Q: What does DFT-HSE06 give for wurtzite copper monochloride (P6<sub>3</sub>mc)?
A: The calculated smallest direct gap is 2.382 eV.
Experimentally, CuCl (F-43m) has a band gap of 3.3 eV (approximate).

Task: estimate the DFT-HSE06 result for ScIn2AlO6 (R3) (at 10 GPa).
Answer: calculated smallest direct gap 5.034 eV

Task: estimate the DFT-PBE result for tetragonal YLaZnO<sub>4</sub> (I4mm).
Answer: calculated smallest direct gap 2.477 eV

Q: What does r2SCAN+rVV10 give for tetragonal ordered ZnS<sub>0.5</sub>Se<sub>0.5</sub> (P-4m2) (+2% biaxial strain in the (001) plane)?
A: The calculated smallest direct gap is 1.875 eV.